{"formula": "pyroxene-type BiGaO3(001) deposited on eulytite-type Bi4Ge3O12(100)", "xc": "r2SCAN+rVV10 with HSE06 band edges", "valence offset (film less substrate) [eV]": 0.435, "conduction offset (film less substrate) [eV]": -1.21}
{"formula": "cubic CsF(100) deposited on cubic Si(100), coincidence cell 3", "xc": "r2SCAN+rVV10 with HSE06 band edges", "valence offset (film less substrate) [eV]": -3.05, "conduction offset (film less substrate) [eV]": 3.18}
{"formula": "P43212 ZnP2(001) on Aea2 Si2CN4(100)", "xc": "r2SCAN+rVV10 with HSE06 band edges", "valence offset (film less substrate) [eV]": 1.43, "conduction offset (film less substrate) [eV]": -2.21}
{"formula": "Pnma Tl2BeF4(001) on P-4m2 CdZnTe2(100) [zincblende (110)]", "xc": "r2SCAN+rVV10 with HSE06 band edges", "valence offset (film less substrate) [eV]": -2.22, "conduction offset (film less substrate) [eV]": 1.32}
{"formula": "antifluorite Mg2Si(110) deposited on hexagonal MoTe2(0001), coincidence cell 2", "xc": "r2SCAN+rVV10 with HSE06 band edges", "valence offset (film less substrate) [eV]": 0.866, "conduction offset (film less substrate) [eV]": 0.195}
{"formula": "orthorhombic RuGa2(010) deposited on β-Lu2Si2O7(010)", "xc": "r2SCAN+rVV10 with HSE06 band edges", "valence offset (film less substrate) [eV]": 4.23, "conduction offset (film less substrate) [eV]": -1.91}
{"formula": "trigonal BaZnO2(10-10) deposited on tetragonal La2Pd2O5(100)", "xc": "r2SCAN+rVV10 with HSE06 band edges", "valence offset (film less substrate) [eV]": -0.645, "conduction offset (film less substrate) [eV]": 0.474}
{"formula": "I41/a HfGeO4(001) on C2/c ZnSiO3(110)", "xc": "r2SCAN+rVV10 with HSE06 band edges", "valence offset (film less substrate) [eV]": 0.428, "conduction offset (film less substrate) [eV]": 1.12}
{"formula": "R-3m RbDyS2(10-14) on Pnma BaI2(001)", "xc": "r2SCAN+rVV10 with HSE06 band edges", "remark": "4f levels left out", "valence offset (film less substrate) [eV]": 0.503, "conduction offset (film less substrate) [eV]": -0.254}
{"formula": "rock-salt KF(100) deposited on hexagonal MoTe2(0001)", "xc": "r2SCAN+rVV10 with HSE06 band edges", "valence offset (film less substrate) [eV]": -2.86, "conduction offset (film less substrate) [eV]": 4.33}
{"formula": "orthorhombic NaAlF4(010) deposited on cubic ScNiBi(110)", "xc": "r2SCAN+rVV10 with HSE06 band edges", "valence offset (film less substrate) [eV]": -7.45, "conduction offset (film less substrate) [eV]": 1.64}
{"formula": "rhombohedral GeTe(11-20) deposited on half-Heusler NbFeSb(110)", "xc": "r2SCAN+rVV10 with HSE06 band edges", "valence offset (film less substrate) [eV]": 0.526, "conduction offset (film less substrate) [eV]": -0.0248}
{"formula": "tetragonal Bi2O2Te(112) deposited on tetragonal La2Pd2O5(100)", "xc": "r2SCAN+rVV10 with HSE06 band edges", "valence offset (film less substrate) [eV]": 1.58, "conduction offset (film less substrate) [eV]": -1.08}
{"formula": "cubic TlBr(100) deposited on TiO2(100) [P4_2/mnm]", "xc": "r2SCAN+rVV10 with HSE06 band edges", "valence offset (film less substrate) [eV]": 2.96, "conduction offset (film less substrate) [eV]": 1.43}
{"formula": "I4mm Pb2ZrTiO6(110) [perovskite (100)] on F-43m TiPtGe(100)", "xc": "r2SCAN+rVV10 with HSE06 band edges", "valence offset (film less substrate) [eV]": -2.47}
{"formula": "Cmcm La3TaO7(001) on Fd-3m Si(110)", "xc": "r2SCAN+rVV10 with HSE06 band edges", "valence offset (film less substrate) [eV]": -3.38, "conduction offset (film less substrate) [eV]": 0.429}